First-principles data

intermetallic MgY₆Ru₅ in Immm, orthorhombic, (001) slab, 14.4 Å thick by HSE06 => work function 3.5 eV
Ba3LaY3O9 in R3 by mBEEF (remark: doubtful) => reciprocal of the direction-averaged inverse hole effective mass 1.805 m_e